First-principles data

- HfTaN (Pmn21): HSE06 density of states within about 0.2 eV of the Fermi energy 0.155 states/eV per atom
- ScInAl2O6 (P-3m1, #164), pressurized to 4 GPa: DD-RSH-CAM computed E_g^dir 6.441 eV
- Cs2AcLaSe2S2 (P2/m, #10): PET-MAD-S 1.6 (machine-learned potential) polycrystalline transverse sound velocity 2.055 km s⁻¹, θ_D from the mean sound velocity 206.8 K
- MgCu2SiSeTe3 (Cm, #8), biaxial ε_∥ = +0.75%, (001) plane: HSE06 computed VBM–CBM gap 1.63 eV
- Mg4ZnS3Se2 (R3m, #160): PBEsol ΔH_f -1.22 eV/atom
- BaPbTe2 (R3m, #160): PET-MAD-S 1.6 (machine-learned potential) lowest zone-center optical phonon frequency (negative if imaginary) 42.48 cm^-1
- Nb4AlSiC2 (P-6m2, #187): PBEsol single-crystal elastic constant C33 303.5 GPa, single-crystal elastic constant C44 169.2 GPa, VRH Poisson's ratio 0.260, longitudinal wave velocity of the polycrystalline aggregate 7.223 km s⁻¹, polycrystalline transverse sound velocity 4.114 km s⁻¹, θ_D from the mean sound velocity 565.1 K
- In2AuAlSb2P2 (P1, #1): r²SCAN harmonic mean of the directional hole effective masses 0.470 m_e
- In2P2S2Te5Se (P1), +0.5% uniaxial strain along [010]: r²SCAN mean lateral strain ε_lat -0.167 %
- TiCuZnCd (Pmmm, #47): HSE06 (remark: doubtful) average Fermi velocity 5.025 10⁵ m/s
- Na2LaAgI6 (P-3m1): DSH computed E_g^dir 5.648 eV
- BaGeO3 (R-3): PBEsol (remark: without LO-TO splitting) maximum zone-center phonon frequency (no LO-TO splitting) 667 cm^-1
- Sb2Se2Te (R3m, #160), uniaxially strained by -1.2% along [1-100]: rMGGAC computed VBM–CBM gap 0.67 eV
- Pt5Ge (C2/m): HSE03 atomic volume 15.2 Å3/atom
- La5Ag (P4/mmm, #123), ε_biax = +3% in the (110) plane, all other strains zero: HSE12s (remark: without LO-TO splitting) maximum zone-center phonon frequency (no LO-TO splitting) 88 cm^-1
- SrPt2SiAl (I-4m2): MACE-MPA-0 (machine-learned potential) single-crystal elastic constant C44 41.62 GPa, VRH Poisson's ratio 0.356, longitudinal wave velocity of the polycrystalline aggregate 3.695 km s⁻¹, polycrystalline transverse sound velocity 1.748 km s⁻¹, θ_D from the mean sound velocity 217.1 K